Calculated properties

Compound, System, Theory, Remark, Result
amorphous Ga-Zn-O with Ga:Zn = 1:1, "O atom (bonded to 3 Ga; 3.60 Å from the defect) at interstitial H (charge +1; as a hydroxyl; nearest metals Zn at 2.3 Å, Ga at 2.6 Å, Ga at 2.6 Å, Zn at 2.6 Å and Zn at 2.7 Å)", HSE06 on r²SCAN geometries, such values missed their lab check; a learned potential made the glass, quadrupole coupling C_Q of ¹⁷O 6.52 MHz
a-In–Ga–Zn–O with cation ratio In:Ga:Zn = 3:2:1, "O atom (bonded to 2 In, 1 Ga and 1 Zn; 3.98 Å from the defect) at interstitial H (charge +1; as a hydroxyl; nearest metals Ga at 2.4 Å, In at 2.6 Å, Ga at 2.7 Å, Ga at 3.1 Å and Ga at 3.2 Å)", r2SCAN meta-GGA, such values missed their lab check; a learned potential made the glass; includes a lasting rearrangement of the glass, quadrupole coupling C_Q of ¹⁷O 4.83 MHz; field-gradient asymmetry η 0.61
amorphous Ga-Zn-O with Ga:Zn = 5:1, "O atom (bonded to 2 Ga and 1 Zn; 3.49 Å from the defect) at interstitial H (charge -1; as a hydroxyl; nearest metals Ga at 2.3 Å, Ga at 2.6 Å, Ga at 2.7 Å, Zn at 3.0 Å and Ga at 3.2 Å)", HSE06 on r²SCAN geometries, such values missed their lab check; a learned potential made the glass; metals trap two of the electrons; includes a lasting rearrangement of the glass, quadrupole coupling C_Q of ¹⁷O 4.86 MHz
amorphous In-Zn-O with In:Zn = 1:2, "O atom (bonded to 2 In and 2 Zn; 3.24 Å from the defect) at an O vacancy (charge +2; the missing O was bonded to 3 Zn; nearest metals Zn at 2.1 Å, Zn at 2.2 Å, Zn at 2.8 Å, Zn at 2.8 Å and Zn at 3.2 Å)", LAK on r²SCAN geometries, "such values missed their lab check; a learned potential made the glass; the sign means little, as η is near 1", quadrupole coupling C_Q of ¹⁷O -3.37 MHz
amorphous In-Ga oxide (In:Ga = 1:2), "O atom (bonded to 3 Ga; 3.66 Å from the defect) (the lower in coupling of 2 such) at interstitial H (charge -1; as a hydroxyl; nearest metals Ga at 2.4 Å, Ga at 2.4 Å, Ga at 2.5 Å, Ga at 2.7 Å and In at 2.9 Å)", LAK on r²SCAN geometries, "such values missed their lab check; a learned potential made the glass; metals trap two of the electrons, and in HSE06 such forms are almost never as stable as charge +1; includes a lasting rearrangement of the glass", quadrupole coupling C_Q of ¹⁷O 4.56 MHz
amorphous In-Ga-Zn oxide (In:Ga:Zn = 2:3:1), "O atom (bonded to 1 In and 3 Ga; 3.00 Å from the defect) at an O vacancy with one H 5.5 Å away (charge +1; as H on metal; the missing O was bonded to 1 In and 2 Ga; the metals nearest to the vacant site are Ga at 1.8 Å, Ga at 2.1 Å, In at 2.3 Å, Ga at 2.8 Å and Ga at 3.3 Å)", r2SCAN meta-GGA, such values missed their lab check; a learned potential made the glass, quadrupole coupling C_Q of ¹⁷O 2.66 MHz; field-gradient asymmetry η 0.67
a-In–Ga–Zn–O with cation ratio In:Ga:Zn = 1:4:1, "O atom (bonded to 2 Ga and 1 Zn; 3.22 Å from the defect) at interstitial H (charge +1; as a hydroxyl; nearest metals Zn at 2.4 Å, Ga at 2.5 Å, Ga at 2.5 Å, In at 2.7 Å and In at 2.8 Å)", HSE06 on r²SCAN geometries, such values missed their lab check; a learned potential made the glass, quadrupole coupling C_Q of ¹⁷O 5.76 MHz
amorphous In-Ga-Zn oxide (In:Ga:Zn = 1:2:1), "O atom (bonded to 1 In, 1 Ga and 2 Zn; to 1 In, 1 Ga and 1 Zn without the defect; 3.97 Å from the defect) at interstitial H (charge +1; as a hydroxyl; nearest metals Ga at 2.5 Å, Ga at 2.5 Å, Zn at 2.9 Å, In at 3.0 Å and In at 4.0 Å)", HSE06 on r²SCAN geometries, such values missed their lab check; a learned potential made the glass; includes a lasting rearrangement of the glass, quadrupole coupling C_Q of ¹⁷O -2.84 MHz